SiHN(C(CH3)(NCH3))(CH3) adsorbed on Ru/Si-terminated CsCl-type RuSi(110) / rev-vdW-DF2 / Si-H bond length within the adsorbate: 1.51 Å